Simulation summary

When a surface W atom (bonded to 10 W, and to N of the adsorbate; 0.2 Å above the adsorbate-free surface's top heavy atom; one of 3 alike) beside intact adsorbed HfCp(NMe2)3 on bare W(110) (coverage 0.88 per nm²) is calculated with r2SCAN ΔSCF on r2SCAN+rVV10 geometries (remark: its lab check passed, but had no case like this), the core-level W 4f7/2 binding energy (from the Fermi level, calibrated to one measured line) is 31.30 eV, the core-level W 4f7/2 binding-energy shift (relative to the substrate's own line) is -0.09 eV, the initial-state part of the W 4f7/2 shift (relative to the substrate's own line) is 0.08 eV and the final-state (screening) part of the W 4f7/2 shift (relative to the substrate's own line) is -0.17 eV.